Computed values

Calculations on PrSbO<sub>4</sub> (space group P2<sub>1</sub>/c, No. 14) with DFT (r2SCAN) yield a stiffness matrix element C<sub>46</sub> of 2.5 GPa.

Calculations on C14H26MgO20S2 (space group P-1) with r2SCAN+rVV10 yield a mean Bader atomic volume of magnesium of 4.5 Å^3, a mean Bader atomic volume of hydrogen of 2.8 Å^3, a mean Bader atomic volume of carbon of 9.1 Å^3, a mean Bader atomic volume of oxygen of 18.0 Å^3 and a mean Bader atomic volume of sulfur of 5.2 Å^3.